Pb2BiI in R-3m by PET-OMAD-S (machine-learned potential) => compression modulus 30 GPa
Y4Sb3As in Pm-3m by r²SCAN => compression modulus 67 GPa
Ti2Ir2RhPt3 intermetallic in Fmmm by PBEsol => compression modulus 289 GPa
In2AlPSb2 in Cm by PBEsol => compression modulus 53 GPa
Ta8Zr3Nb intermetallic in C2/m by r²SCAN => compression modulus 153 GPa
ZrAgZn4 intermetallic in F-43m by MACE-MPA-0 (machine-learned potential) => compression modulus 80 GPa
MgY2Rh in P4/mmm by HSE06 => compression modulus 61 GPa
Mn5Ni intermetallic in P-62m by MACE-MPA-0 (machine-learned potential) => compression modulus 127 GPa